Calculated properties

a RhGe contact to Ge(111) was studied in r2SCAN with HSE06 band edges, where its Schottky barrier height for electrons equals 0.725 eV and its Schottky barrier height for holes equals -0.0724 eV.

a film of IrO2(101) on B6O(10-11) was studied in r2SCAN+rVV10 with HSE06 band edges (remark: this method failed a lab check: a barrier's change between two metals on one substrate), where its Schottky barrier height for electrons equals 1.93 eV and its Schottky barrier height for holes equals 0.878 eV.

Within r2SCAN+rVV10 with HSE06 band edges, a film of Cu(100) on BaNb2O6(010) (remark: this method failed a lab check: a barrier's change between two metals on one substrate) is found to have a Schottky barrier height for electrons of 0.320 eV and a Schottky barrier height for holes of 4.02 eV.

Within r2SCAN+rVV10 with HSE06 band edges, a film of TiW(100) [bcc (100)] on As2SO6(001) (remark: this method failed a lab check: a barrier's change between two metals on one substrate) is found to have a Schottky barrier height for electrons of 4.10 eV and a Schottky barrier height for holes of 1.61 eV.

Within r2SCAN with HSE06 band edges, PtGe on AlAs(001) (remark: this method failed a lab check: a barrier's change between two contacts on one III–V crystal; this method failed a lab check: a barrier's change between two nitrides or other such compounds on Si or Ge) is found to have a Schottky barrier height for electrons of 0.848 eV and a Schottky barrier height for holes of 1.14 eV.

VSi2 on BAs(001) was studied in r2SCAN with HSE06 band edges (remark: this method failed a lab check: a barrier's change between two contacts on one III–V crystal; this method failed a lab check: a barrier's change between two nitrides or other such compounds on Si or Ge), where its Schottky barrier height for electrons equals 1.28 eV and its Schottky barrier height for holes equals 0.485 eV.

a film of HfW2(111) on La2O2S(0001) was studied in r2SCAN+rVV10 with HSE06 band edges (remark: this method failed a lab check: a barrier's change between two metals on one substrate), where its Schottky barrier height for electrons equals 0.806 eV and its Schottky barrier height for holes equals 3.28 eV.

Ag(111) deposited on ZnTiO3(10−14) was studied in r2SCAN+rVV10 with HSE06 band edges, where its Schottky barrier height for electrons equals 1.29 eV.

Within r2SCAN+rVV10 with HSE06 band edges, a film of hexagonal La(0001) on InBr(010) (remark: this method failed a lab check: a barrier's change between two metals on one substrate) is found to have a Schottky barrier height for electrons of 0.658 eV and a Schottky barrier height for holes of 0.648 eV.

Within r2SCAN+rVV10 with HSE06 band edges, a film of ScS(100) on NaF(100) (remark: this method failed a lab check: a barrier's change between two metals on one substrate) is found to have a Schottky barrier height for electrons of 2.71 eV and a Schottky barrier height for holes of 6.12 eV.

Within r2SCAN+rVV10 with HSE06 band edges, Pm-3m Pd3Sn(100) on I4/mmm Ca4Sb2O(001) (remark: this method failed a lab check: a barrier's change between two metals on one substrate) is found to have a Schottky barrier height for electrons of 0.626 eV and a Schottky barrier height for holes of 0.739 eV.

Within r2SCAN+rVV10 with HSE06 band edges, monolayer ZrNCl on PdTe2 (remark: this method failed a lab check: a barrier's change between two contacts, against spectra) is found to have a Schottky barrier height for electrons of 0.286 eV and a Schottky barrier height for holes of 2.60 eV.

Within r2SCAN+rVV10 with HSE06 band edges, P4/nmm ZrS(001) on Fm-3m CdO(100) (remark: this method failed a lab check: a barrier's change between two metals on one substrate) is found to have a Schottky barrier height for electrons of -1.01 eV and a Schottky barrier height for holes of 1.89 eV.

LaSi2 on InAs(110) was studied in r2SCAN with HSE06 band edges (remark: this method failed a lab check: a barrier's change between two contacts on one III–V crystal; this method failed a lab check: a barrier's change between two nitrides or other such compounds on Si or Ge), where its Schottky barrier height for electrons equals -0.339 eV and its Schottky barrier height for holes equals 0.588 eV.

a film of SmRh(110) on Ba3P4(010) was studied in r2SCAN+rVV10 with HSE06 band edges (remark: this method failed a lab check: a barrier's change between two metals on one substrate; 4f levels left out), where its Schottky barrier height for electrons equals 0.00716 eV and its Schottky barrier height for holes equals 1.06 eV.

Within r2SCAN+rVV10 with HSE06 band edges, Pd(111) deposited on Nb2O5(100) is found to have a Schottky barrier height for electrons of 0.695 eV.